formula  system  functional  remark  result
the reaction SiClI2* → SiI2* + Cl* on Si-terminated CoSi2(111)  -  r2SCAN+rVV10//rev-vdW-DF2  the same calculation in rev-vdW-DF2 missed its lab check  activation energy from the adsorbed reactant 0.28 eV
elementary step CHCHCHCHCHO* + * → CCHCHCHCHO* + H* on Ni(111)  -  r2SCAN+rVV10//rev-vdW-DF2  the same calculation in rev-vdW-DF2 missed its lab check  activation energy from the adsorbed reactant 0.76 eV
SiH2* → SiH* + H* on the Mo/Si-terminated (110) surface of tetragonal MoSi2  -  optB88-vdW//rev-vdW-DF2  the same calculation in rev-vdW-DF2 missed its lab check; only an estimate, as no saddle converged  activation energy from the adsorbed reactant 0.11 eV
on-surface decomposition Al(CH3CH(CH2)CH3)* → Al* + CH3CH(CH2)CH3* over Al/Rh-terminated RhAl(110)  -  rev-vdW-DF2  this method missed its lab check  activation energy from the adsorbed reactant 1.38 eV
the reaction CH2CN* → CH2* + CN* on Co/Si-terminated CoSi(100)  -  rev-vdW-DF2  this method missed its lab check  activation energy from the adsorbed reactant 0.95 eV
Ti(CH3)Cl* dissociation to TiCl* and CH3* on the silicon-terminated (021) surface of C49-phase TiSi2 (a < c < b setting)  -  optB88-vdW//rev-vdW-DF2  the same calculation in rev-vdW-DF2 missed its lab check; the barrier may be too low, as DFT didn't follow the whole path  activation energy from the adsorbed reactant 0.07 eV
dissociation step AlH(N(CH3)3)(ad) → AlH(ad) + N(CH3)3(ad) on the Co(0001) slab  -  rev-vdW-DF2  this method missed its lab check  activation energy from the adsorbed reactant 0.84 eV
the reaction CHCHC* → CCHC* + H* on Rh(111) precovered with 4.0 C per nm²  1.01 nm² cell  r2SCAN+rVV10//rev-vdW-DF2  the same calculation in rev-vdW-DF2 missed its lab check on clean surfaces' barriers; the layer rearranges into a higher form than its reference, and a lower one may exist; the slab's lower magnetic state isn't used  activation energy from the adsorbed reactant 0.77 eV; reverse E_a relative to isolated adsorbed products 0.52 eV; difference in gas-referenced transition-state energy between the covered and clean surfaces (covered − clean) 0.70 eV
SiH2OH(a) → SiHOH(a) + H(a) on the Si-terminated (110) face of Mo3Si  -  rev-vdW-DF2  this method missed its lab check  activation energy from the adsorbed reactant 0.09 eV
elementary step MoO2Cl* → MoOCl* + O* on β-Mo2N(001) (Mo/N termination)  -  rev-vdW-DF2  this method missed its lab check  activation energy from the adsorbed reactant 0.97 eV
CH3C(CH)CH2* → CH3C(CH)CH* + H* on Al/Sc-terminated Al3Sc(111)  -  rev-vdW-DF2  this method missed its lab check  activation energy from the adsorbed reactant 0.47 eV
the reaction SiCl3N(C(CH3)(NCH3))(CH3)* → Me-amd* + SiCl3* on Si-terminated IrSi(011) (axes b < a < c)  Me-amd: N,N'-dimethylacetamidinate  r2SCAN+rVV10//rev-vdW-DF2  the same calculation in rev-vdW-DF2 missed its lab check; a lower, chelated state may have been missed; only an estimate, as no saddle converged  activation energy from the adsorbed reactant 0.79 eV